Calculated properties

Q: What does DFT-r2SCAN give for Cr(i) diffusion in sinoite (Si2N2O) (path: the lowest for long-range travel along one line, charge +2) (remark: a rival form or path lies close; the supercell may bias an open shell's anisotropy; it may have changed its form; not checked against measurements)?
A: The migration barrier E_m (ε_biaxial = -2%, (001) plane) is 0.412 eV.